* Mo3Ge2Si4 (I4/mmm, no. 139), bismuth replacing germanium (BiGe), 10% Bi substitution: HSE average DOS within approximately ±0.4 eV of the Fermi level 0.112 states/eV per atom
* Hf3Te (P1, no. 1), sulfur replacing tellurium (STe), 1 out of 8: r²SCAN average DOS within approximately ±0.4 eV of the Fermi level 0.600 states/eV per atom
* La12Y3In (P4/mmm, no. 123), neutral interstitial indium (In_i), 32 atoms per supercell: r2SCAN+SOC average DOS within approximately ±0.4 eV of the Fermi level 1.246 states/eV per atom
* VFeMo6B8 (Cm, no. 8): HSE average DOS within approximately ±0.4 eV of the Fermi level 0.338 states/eV per atom, spin polarisation near the Fermi level -5.71 %, largest local spin magnetic moment μ_spin 3.117 μB